1. strontium sulfide, (001) surface slab, approximately 15 Å thick, with Zn on the outermost Sr sites: HSEsol calculated lowest direct bandgap 1.509 eV